{"compound": "gas-phase dissociative ionization e⁻ + SnH3(NHMe) → SnH2(NHMe)⁺ + H + 2 e⁻", "method": "B2GP-PLYP-D3(BJ)//ωB97X-D3(BJ)", "remark": "not checked against measurements", "thermodynamic threshold energy at 0 K [eV]": 9.63}
{"compound": "EI fragmentation Te(CF3)2 + e⁻ → [CF3]⁺ + Te(CF3) + 2e⁻ (gas phase)", "method": "PBE0-D3(BJ)//ωB97X-D3(BJ)", "remark": "not checked against measurements", "thermodynamic threshold energy at 0 K [eV]": 11.16}
{"compound": "the gas-phase dissociative electron attachment e⁻ + Mo(PhEt) → Mo⁻ + PhEt", "system": "PhEt: ethylbenzene", "method": "PBE0-D3(BJ)//ωB97X-D3(BJ)", "remark": "not checked against measurements", "thermodynamic threshold energy at 0 K [eV]": 0.64}
{"compound": "gas-phase EI fragmentation pathway ZnHI + e⁻ → ZnI + H⁺ + 2e⁻", "method": "PBE0-D3(BJ)//ωB97X-D3(BJ)", "remark": "not checked against measurements", "thermodynamic threshold energy at 0 K [eV]": 16.73}
{"compound": "gas-phase dissociative electron attachment e⁻ + TiMeF → TiF + CH3⁻", "method": "PBE0-D3(BJ)//ωB97X-D3(BJ)", "remark": "not checked against measurements", "thermodynamic threshold energy at 0 K [eV]": 2.73}
{"compound": "gas-phase dissociative electron attachment e⁻ + Mo(NtBu)H → MoH⁻ + NtBu", "method": "CCSD(T)//ωB97X-D3(BJ)", "remark": "not checked against measurements; some of this molecule's thresholds have a large triples correction; a ground state's spin is unsure; spin-contaminated", "thermodynamic threshold energy at 0 K [eV]": 3.76}
{"compound": "gas-phase dissociative ionization e⁻ + W(C2Me2)(CO)4 → W(CO)4 + MeC≡CMe⁺ + 2 e⁻", "system": "C2Me2: 2-butyne", "method": "PBE0-D3(BJ)//ωB97X-D3(BJ)", "remark": "not checked against measurements", "thermodynamic threshold energy at 0 K [eV]": 11.65}
{"compound": "the gas-phase dissociative electron attachment e⁻ + GaOCl → GaO + Cl⁻", "method": "ωB97M-V//ωB97X-D3(BJ)", "remark": "not checked against measurements", "thermodynamic threshold energy at 0 K [eV]": 0.03}
{"compound": "gas-phase electron-impact dissociative ionization ZnF + e⁻ → F⁺ + Zn + 2e⁻", "method": "PBE0-D3(BJ)//ωB97X-D3(BJ)", "remark": "not checked against measurements", "thermodynamic threshold energy at 0 K [eV]": 20.33}
{"compound": "gas-phase dissociative electron attachment e⁻ + W(tBu)Cl5 → W(tBu)Cl4⁻ + Cl", "method": "PBE0-D3(BJ)//ωB97X-D3(BJ)", "remark": "not checked against measurements", "thermodynamic threshold energy at 0 K [eV]": -0.93}
{"compound": "dissociative attachment process e + MoF4Cl2 → Cl⁻ + MoF4Cl in the gas phase", "method": "ωB97M-V//ωB97X-D3(BJ)", "remark": "not checked against measurements", "thermodynamic threshold energy at 0 K [eV]": -2.05}
{"compound": "gas-phase dissociative ionization e⁻ + Ir(cod) → Ir⁺ + cod + 2 e⁻", "system": "cod: 1,5-cyclooctadiene", "method": "B2GP-PLYP-D3(BJ)//ωB97X-D3(BJ)", "remark": "not checked against measurements; includes a large, rough spin-orbit shift; a ground state's spin is unsure", "thermodynamic threshold energy at 0 K [eV]": 12.33}
{"compound": "gas-phase EI fragmentation BrCN + e⁻ → [CBr]⁺ + N + 2e⁻", "system": "parent molecule: cyanogen bromide", "method": "PBE0-D3(BJ)//ωB97X-D3(BJ)", "thermodynamic threshold energy at 0 K [eV]": 16.93}
{"compound": "gas-phase dissociative ionization e⁻ + ZnH(tBu) → ZnH + tBu⁺ + 2 e⁻", "method": "ωB97M-V//ωB97X-D3(BJ)", "remark": "not checked against measurements; unsure, as CCSD(T) disagrees", "thermodynamic threshold energy at 0 K [eV]": 9.13}
{"compound": "gas-phase EI fragmentation MoOBr2 + e⁻ → [MoOBr]⁺ + Br + 2e⁻", "method": "B2GP-PLYP-D3(BJ)//ωB97X-D3(BJ)", "remark": "not checked against measurements", "thermodynamic threshold energy at 0 K [eV]": 11.99}
{"compound": "the gas-phase ion-pair formation e⁻ + BBrI → BI⁺ + Br⁻ + e⁻", "method": "PBE0-D3(BJ)//ωB97X-D3(BJ)", "remark": "not checked against measurements", "thermodynamic threshold energy at 0 K [eV]": 9.03}
{"compound": "gas-phase ion-pair formation e⁻ + AlCl(NEt2) → Al(NEt2)⁺ + Cl⁻ + e⁻", "method": "CCSD(T)//ωB97X-D3(BJ)", "remark": "not checked against measurements", "thermodynamic threshold energy at 0 K [eV]": 7.49}
{"compound": "gas-phase EI fragmentation pathway LaCl2Br + e⁻ → LaCl2 + Br⁺ + 2e⁻", "method": "r²SCAN-D4//ωB97X-D3(BJ)", "remark": "not checked against measurements", "thermodynamic threshold energy at 0 K [eV]": 16.47}
{"compound": "gas-phase dissociative ionization e⁻ + SiMe3(StBu) → SiMe3 + StBu⁺ (rearranged) + 2 e⁻", "method": "r²SCAN-D4//ωB97X-D3(BJ)", "remark": "not checked against measurements", "thermodynamic threshold energy at 0 K [eV]": 9.88}
{"compound": "gas-phase dissociative ionization e⁻ + ZrCpCl → ZrCl⁺ + Cp + 2 e⁻", "method": "ωB97M-V//ωB97X-D3(BJ)", "remark": "not checked against measurements", "thermodynamic threshold energy at 0 K [eV]": 11.50}
{"compound": "the gas-phase dissociative ionization e⁻ + HfCpH3 → HfH3⁺ + Cp + 2 e⁻", "method": "B2GP-PLYP-D3(BJ)//ωB97X-D3(BJ)", "remark": "not checked against measurements", "thermodynamic threshold energy at 0 K [eV]": 12.43}
{"compound": "the gas-phase dissociative electron attachment e⁻ + TaH → Ta⁻ + H", "method": "r²SCAN-D4//ωB97X-D3(BJ)", "remark": "not checked against measurements; includes a large, rough spin-orbit shift; a ground state's spin is unsure; an atom's spin-orbit lowering may be too small", "thermodynamic threshold energy at 0 K [eV]": 2.39}
{"compound": "the gas-phase dissociative ionization e⁻ + CF3CH2 → CF3CH + H⁺ + 2 e⁻", "system": "parent molecule: 2,2,2-trifluoroethyl radical", "method": "B2GP-PLYP-D3(BJ)//ωB97X-D3(BJ)", "remark": "not checked against measurements", "thermodynamic threshold energy at 0 K [eV]": 18.33}
{"compound": "reaction Fe(CO)4(OH2)(g) + e⁻ → Fe(CO)4⁻(g) + H2O(g)", "method": "PBE0-D3(BJ)//ωB97X-D3(BJ)", "remark": "not checked against measurements; the double hybrid and the other functionals disagree", "thermodynamic threshold energy at 0 K [eV]": -1.90}
{"compound": "gas-phase dissociative ionization e⁻ + BMe(OtBu) → BMe⁺ + OtBu + 2 e⁻", "method": "PBE0-D3(BJ)//ωB97X-D3(BJ)", "remark": "not checked against measurements", "thermodynamic threshold energy at 0 K [eV]": 13.42}
{"compound": "dissociative attachment (e + TaI → Ta + I⁻, gas phase)", "method": "CCSD(T)//ωB97X-D3(BJ)", "remark": "not checked against measurements; includes a large, rough spin-orbit shift; a ground state's spin is unsure; an atom's spin-orbit lowering may be too small", "thermodynamic threshold energy at 0 K [eV]": -0.65}
{"compound": "EI fragmentation SiH(SH) + e⁻ → [SH]⁺ + SiH + 2e⁻ (gas phase)", "method": "CCSD(T)//ωB97X-D3(BJ)", "remark": "not checked against measurements", "thermodynamic threshold energy at 0 K [eV]": 14.12}
{"compound": "gas-phase dissociative ionization e⁻ + Nb(NtBu)H → Nb(NtBu)⁺ + H + 2 e⁻", "method": "r²SCAN-D4//ωB97X-D3(BJ)", "remark": "not checked against measurements", "thermodynamic threshold energy at 0 K [eV]": 9.24}
{"compound": "gas-phase EI fragmentation pathway BH2(CO) + e⁻ → BH(CO) + H⁺ + 2e⁻", "method": "PBE0-D3(BJ)//ωB97X-D3(BJ)", "remark": "not checked against measurements", "thermodynamic threshold energy at 0 K [eV]": 17.33}
{"compound": "the gas-phase ion-pair formation e⁻ + Si(SH)3 → Si(SH)2⁺ + SH⁻ + e⁻", "method": "ωB97M-V//ωB97X-D3(BJ)", "remark": "not checked against measurements", "thermodynamic threshold energy at 0 K [eV]": 8.27}
{"compound": "gas-phase dissociative electron attachment e⁻ + GaMeBr2 → GaMeBr + Br⁻", "method": "CCSD(T)//ωB97X-D3(BJ)", "remark": "not checked against measurements", "thermodynamic threshold energy at 0 K [eV]": 0.53}
{"compound": "electron-attachment-induced fragmentation of vapor-phase SiH3(NiPr2) into SiH2(NiPr2)⁻ and neutral H", "method": "CCSD(T)//ωB97X-D3(BJ)", "remark": "not checked against measurements", "thermodynamic threshold energy at 0 K [eV]": 2.65}